{"compound": "orthorhombic MnGeF4", "space_group": "#31", "method": "r2SCAN+U", "largest sphere-integrated spin magnetic moment [Bohr magnetons]": 4.20, "ΔE (lowest non-altermagnetic order minus lowest altermagnetic order) [meV per magnetic atom]": -5.0}
{"compound": "Ca3Ag2Si4O14", "space_group": "C2/c", "method": "HSE06", "theoretical VBM–CBM gap [eV]": 2.49}